{"formula": "(001)-oriented tetragonal GeHfZr2 surface", "sg": "No. 86", "xc": "r²SCAN", "E_vac − EF [eV]": 4.10}
{"formula": "rhombohedral FeLaMgO6Sr", "sg": "No. 146", "xc": "r2SCAN+rVV10", "mass density [g/cc]": 5.91, "energy above the convex hull of competing phases [meV atom⁻¹]": -46, "E_coh per atom [eV atom⁻¹]": 5.79}
{"formula": "tetragonal KO4YZr", "sg": "No. 113", "xc": "r²SCAN", "E_f [eV atom⁻¹]": -3.34}
{"formula": "trigonal B8Hf3Hg2NPbSc3", "sg": "No. 156", "xc": "r²SCAN", "magnetic moment per atom [μB per atom]": 0.00}
{"formula": "Pb2Bi2Te5", "sg": "P-3m1", "xc": "r2SCAN+rVV10", "modulus of elasticity in shear [GPa]": 16, "elastic modulus (E) [GPa]": 40}
{"formula": "(01-18)-oriented rhombohedral C2LaPa surface", "sg": "No. 166", "xc": "r2SCAN+rVV10", "surface energy [J m-2]": 1.41}
{"formula": "tetragonal Co2Si2Yb", "sg": "No. 139", "xc": "r²SCAN", "mass density [g/cc]": 8.08, "energy above the convex hull of competing phases [meV atom⁻¹]": -98, "E_coh per atom [eV atom⁻¹]": 4.84, "total DOS at the Fermi energy [per eV per atom]": 0.81}
{"formula": "orthorhombic MnO3V2", "sg": "No. 63", "xc": "r²SCAN", "mass density [g/cc]": 5.66, "energy above the convex hull of competing phases [meV atom⁻¹]": 137, "E_coh per atom [eV atom⁻¹]": 5.58}